Simulation summary

When the P21/c phase of HfO2 (epitaxially strained to the (001) plane of the polar phase at +3% biaxial strain, in its own lowest-energy orientation) is calculated with r²SCAN (remark: not checked against measurements), the mean static dielectric constant at fixed strain is 18.1, the clamped out-of-plane static permittivity, with the long and twofold axes both in the film plane is 20.1, the mean electronic dielectric constant is 4.53, the smallest principal component of the clamped static dielectric tensor is 15.4, the second-largest principal static permittivity at constant strain is 18.8 and the highest principal component of the static clamped-strain permittivity is 20.2.
We ran HSE06 on r²SCAN geometries on an In atom (neighbours O at 2.06, 2.10, 2.10, 2.14, 2.20 and 2.56 Å; nearest metal Ga at 3.10 Å; 2.64 Å from the defect) at interstitial H (charge +1; as a hydroxyl; nearest metals In at 2.6 Å, In at 2.6 Å, Ga at 2.8 Å, Zn at 3.1 Å and In at 3.1 Å) in a-InGaZnO4 at a low density of 5.53 g/cm³ (remark: such values missed their lab check, which had only other elements; a learned potential made the glass; includes a lasting rearrangement of the glass) and found that its C_Q (e²qQ/h) of ¹¹⁵In is 288 MHz and its EFG asymmetry parameter η is 0.11.
We ran HSE on interstitial Li in rutile TiO2 (P42/mnm) (remark: a lower state may be missing; the host's gap is unsure; this method missed its lab check) and found that its charge-state transition level (+1/0) referenced to the VBM is 3.22 eV and its charge-state transition level (+1/0) under the CBM is 0.19 eV.
When N(CH3)2* dissociation to CH3NCH2* + H* on the RhAl(110) surface exposing both Al and Rh is calculated with harmonic transition-state theory on optB88-vdW//rev-vdW-DF2 (remark: the same calculation in rev-vdW-DF2 missed its lab check on barriers), the lg(k_fwd/s⁻¹) at 200 °C is 6.6, the lg(k_fwd/s⁻¹) at 300 °C is 7.7, the lg(k_fwd/s⁻¹) at 400 °C is 8.5 and the lg(k_rev/s⁻¹) at 300 °C, site-normalised, unit coverages is 6.9.
When the gas-phase reaction VI4 + H2O → VI3(OH) + HI is calculated with CCSD(T)//PBE0-D3(BJ) (remark: not checked against measurements; the program warned about an electronic state), the reaction enthalpy at 298 K is 13.7 kJ/mol.
When the third intermediate in the aqueous cleavage of the Si-N bond of Si(NH2)3-NHSiF3 (a cluster model of silicon nitride) by acid hydrolysis with H3O⁺ (3 further explicit waters, etchant at 1 mol/L, associative path; at this point: adduct) is calculated with B3LYP-D4/C-PCM, the Si–N distance to the leaving group is 1.801 Å.
When one N2 molecule on free-standing nanoporous graphene (one C6 ring removed, 6 pore-edge C atoms replaced by O) is calculated with HSE06-D3(BJ) on r²SCAN+rVV10 geometries (remark: r2SCAN+rVV10 missed its lab check on the few such cases measured), the E(physisorbed system) − E(clean surface) − E(free adsorbate) is -0.134 eV.
We ran optB88-vdW//rev-vdW-DF2 on CH3Cl* dissociation to CH3* + Cl* on the CoSi2(110) surface exposing both Co and Si (remark: the same calculation in rev-vdW-DF2 missed its lab check) and found that its energy barrier for the surface reaction from the adsorbed initial state is 1.09 eV and its transition-state energy relative to the gas-phase reactant is 0.50 eV.
We ran r²SCAN+rVV10 on OH adsorbed on bare TiN(100) (coverage 0.86 per nm², intact) and found that its total Bader charge summed over the adsorbate atoms, net of nuclear charge is -0.62 e, its work function change upon adsorption is 0.26 eV and its unsigned net spin moment of the adsorbate by Hirshfeld population analysis is 0.00 μ_B.
When C2H5* → CH3* + CH2* on Al-terminated θ-CuAl2(001) is calculated with harmonic transition-state theory on optB88-vdW//rev-vdW-DF2 (remark: the same calculation in rev-vdW-DF2 missed its lab check on barriers), the lg(k_fwd/s⁻¹) at 200 °C is -4.6, the lg(k_fwd/s⁻¹) at 300 °C is -1.5, the lg(k_fwd/s⁻¹) at 400 °C is 0.7 and the lg(k_rev/s⁻¹) at 300 °C, site-normalised, unit coverages is -6.6.
When F at the S position paired with a vacancy of S across the layer in a free-standing 2H-MoS2 monolayer is calculated with r²SCAN+rVV10, the charge state with the lowest formation energy at midgap EF is 0.00 e.
We ran r²SCAN+rVV10 on the reaction H2O(g) → OH* + H* (dissociative adsorption; OH goes to the In atom and H to the P atom) at the two atoms of one dimer (bare In and bare P) on clean InP(001)-2×4 with mixed dimers (2.77 nm² cell) and found that its new O-In bond length in the product is 2.02 Å and its new H-P bond length in the product is 1.42 Å.
We ran PBE0-D3(BJ)//ωB97X-D3(BJ) on the gas-phase dissociative electron attachment e⁻ + WMe5 → WMe4⁻ + CH3 (remark: not checked against measurements) and found that its thermodynamic energy threshold E_thr at 0 K is 1.71 eV.
When the gas-phase reaction B(OiPr)3 + NH3 → B(NH2)(OiPr)2 + iPrOH is calculated with transition-state theory on ωB97M(2)//PBE0-D3(BJ) (remark: not checked against measurements; the barrier from the reactants' complex may be much higher), the log10(k′/s⁻¹), with k′ the pseudo-first-order rate constant at 100 Pa co-reactant and 200 °C is -10.5, the log10(k′/s⁻¹), with k′ the pseudo-first-order rate constant at 100 Pa co-reactant and 300 °C is -8.3 and the log10(k′/s⁻¹), with k′ the pseudo-first-order rate constant at 100 Pa co-reactant and 400 °C is -6.7.
We ran HSE06 on r²SCAN+rVV10 geometries on wurtzite SrO (stress-free) (remark: not checked against measurements; the wurtzite cell's phonons weren't tested) and found that its energy relative to the rock-salt phase is 126.9 meV per formula unit.
When O interstitial in amorphous In-Ga-O (In:Ga = 3:1) (at the position where it settles into a peroxide moiety at charge 0, one O threefold coordinated by In at 2.13, 2.32 and 2.38 Å, the other twofold at 2.14 and 2.15 Å) is calculated with DD-PBE0 (remark: a learned potential made the glass; not checked against measurements, and a related check on crystals missed; one site in one model; includes a lasting rearrangement of the glass), the charge-state transition level (0/-2) under the CBM is 1.20 eV and the charge-state transition level (0/-2) referenced to the VBM is 1.81 eV.
When the polar dissociation of an isolated InFCl2 molecule to InCl2⁺ and F⁻ by electron impact is calculated with B2GP-PLYP-D3(BJ)//ωB97X-D3(BJ) (remark: not checked against measurements), the thermodynamic energy threshold E_thr at 0 K is 9.18 eV.
We ran r²SCAN with semicore states on an In atom (bonded to 4 O at 2.05 to 2.07 Å) in amorphous phase of In-Ga-Zn-O with 2:3:1 cation stoichiometry (no defects, quench #2) (remark: such values missed their lab check, which had only other elements; a learned potential made the glass) and found that its C_Q (e²qQ/h) of ¹¹⁵In is -217 MHz.
When the gas-phase dissociative ionization e⁻ + SiMe(OH) → Si(OH) + CH3⁺ + 2 e⁻ is calculated with r²SCAN-D4//ωB97X-D3(BJ) (remark: not checked against measurements), the thermodynamic energy threshold E_thr at 0 K is 13.09 eV.
We ran rev-vdW-DF2 on Al-terminated RuAl(100) with one Ru atom 1.3 Å below the surface replaced by F (optimized geometry has F off its nominal site) (remark: this method missed its lab check on pure metals; metastable, as the impurity lies over 1 eV lower away from the site) and found that its ΔE for host + HF(g) → host with F replacing one Ru + ½ H2(g) + Ru(s) is 2.15 eV and its seg. energy (ref. like site at depth 4.3 Å, negative favors this site) is 0.07 eV.
When the band of the torsion of OH bonded to Hf (one mode per cell) at the reacting site before the step Hf-O-H* + SiH3(NiPr2) → Hf-O-SiH3* + HNiPr2 (earlier: HfCl4 binds at O-H and loses Cl as HCl, then H2O replaces the grafted group's Cl with OH, releasing HCl (three times)) on α-cristobalite SiO2(101) with 4.9 single silanols per nm² (1.6 nm² cell) is calculated with GGA-PBEsol (remark: such values missed their lab check in r2SCAN+rVV10; less sure, as it couples to atoms that were held), the harmonic frequency is 419 1/cm.
We ran B3LYP-D4/C-PCM on the third intermediate in the aqueous cleavage of the Si-N bond of Si(NH2)3-NHSiF3 (a cluster model of silicon nitride) by H3PO4 (3 further explicit waters, etchant at 1 mol/L, associative path; at this point: adduct) and found that its Si–N distance to the leaving group is 2.043 Å, its d(Si–O) of the new bond is 1.680 Å and its angle of the new bond relative to the bond to the leaving group is 83 °.
When Ti(OiPr)4 adsorbed on bare Ru(0001) (adsorbed as the whole molecule, 0.63 per square nanometre) is calculated with vdW-DF2, the shortest bond length between an O atom of the adsorbate and an Ru atom of the surface is 2.31 Å.
When the gas-phase dissociative electron attachment e⁻ + MoCl(PMe3) → Mo(PMe3) + Cl⁻ is calculated with CCSD(T)//ωB97X-D3(BJ) (remark: not checked against measurements; a ground state's spin is unsure), the thermodynamic energy threshold E_thr at 0 K is 1.49 eV.
When an In atom (bonded to 6 O; 3.98 Å from the defect) at an O vacancy (charge +2; the missing O was bonded to 3 In; nearest metals In at 2.5 Å, In at 2.9 Å, In at 3.2 Å, In at 3.6 Å and In at 3.8 Å) in a-In2O3 is calculated with r²SCAN (remark: such values missed their lab check, which had only other elements; a learned potential made the glass; includes a lasting rearrangement of the glass), the C_Q (e²qQ/h) of ¹¹⁵In is -315 MHz and the EFG asymmetry parameter η is 0.45.
When a Ga atom (bonded to 4 O at 1.83 to 1.87 Å) (the higher in coupling of 2 such) in amorphous Ga-Zn oxide (Ga:Zn = 1:1) (defect-free, quenched sample 2) is calculated with r²SCAN (remark: such values missed their lab check; a learned potential made the glass; the sign means little, as η is near 1), the ⁷¹Ga QCC (C_Q) is -6.6 MHz and the EFG asymmetry parameter η is 0.92.
We ran r²SCAN on interstitial Cl in a stack of orthorhombic Hf0.5Zr0.5O2 between TiN(111) electrodes with 5.6 more O per nm² (1.5 Å from the terminating plane of the electrode at interface 1, density per area 6.3×10¹³ cm⁻²) (remark: one site in one model; the defect moves or rebonds away from this site; not checked against measurements) and found that its E_f at the electrode's EF (Cl2 molecule reference) is 0.03 eV.
When the reaction Ti(CH3)CpCl2* + H* → TiCpCl2* + CH4* on Al-terminated Al3Ti(110) is calculated with optB88-vdW//rev-vdW-DF2 (remark: this method puts whole depositions too far uphill), the ΔE of reaction with adsorbates at infinite separation is -1.15 eV.
When the gas-phase reaction Hf(N(CH3)2)3Cp + SiH3NHSiH3 → Hf(N(SiH3)2)(N(CH3)2)2Cp + HN(CH3)2 (second reactant: a molecular model of an imide bridge; surface modeled: silicon nitride) is calculated with PBE0-D3(BJ)//ωB97X-D3(BJ) (remark: not checked against measurements), the enthalpy of reaction at 298 K is -38.9 kJ/mol.
When a gain peak (mostly the symmetric N-H stretch of hydrogen-bonded NH2 bonded to two Si) in the infrared difference spectrum (after less before, reacting groups only, field normal to the surface, 20 cm-1 line width) of the step N-MoCl4* + NH3 → N-MoCl3(NH2)* + HCl (earlier: MoCl5 binds at N-H and loses Cl as HCl; one surface proton had also moved) on β-Si3N4(0001) with 6.0 NH2 and 6.0 NH per nm² (1.5 nm² cell) is calculated with r²SCAN+rVV10 (remark: such values missed their lab check in r2SCAN+rVV10; the product may have lower forms), the harmonic frequency is 2971 1/cm.
When the aqueous cleavage of the Sn-O bond of Sn(OH)3-OGa(OH)2(H2O) (a cluster model of an oxide of In, Ga, Zn or Sn, such as IGZO or ITO) by HF (3 further explicit waters, etchant at 1 mol/L, a path on which the metal first binds the new group) is calculated with B3LYP-D4/C-PCM (remark: this method missed its lab check; the metal has fewer neighbors than in many solids, so may react far more easily than its film; the metal may hold too few waters; ωB97M-V's barriers on metals are below measured ones; forms with a further bridge, which can be much lower, were left out), the Gibbs free energy rise ΔG (25 °C, between the two barrier-defining points of ωB97M-V) is 50.3 kJ/mol.
We ran r²SCAN with semicore states on an O atom (bonded to 1 In and 2 Zn at 1.86 to 2.02 Å) in amorphous phase of In-Ga-Zn-O with 4:2:3 cation stoichiometry (no defects, quench #4) (remark: such values missed their lab check; a learned potential made the glass) and found that its ¹⁷O NMR quadrupolar coupling parameter C_Q is 5.04 MHz.